trigonal B₂AsSb (#156) by PET-OMat-S+D3(BJ) (machine-learned potential) → arithmetic mean of the Voigt and Reuss shear moduli 96.87 GPa, modulus of elasticity (Hill average) 227.2 GPa, C11 252.3 GPa, C12 58.07 GPa, C13 29.36 GPa, C33 303.8 GPa
tetragonal CeRu₂Si₂ (#139), uniaxial ε_[100] = -3%, ε⊥ = 0 by DFT-PBEsol → mean NN distance 2.497 angstrom, shortest Si nearest-neighbour distance 2.345 angstrom, distance from silicon to the furthest atom in its first coordination sphere 2.477 angstrom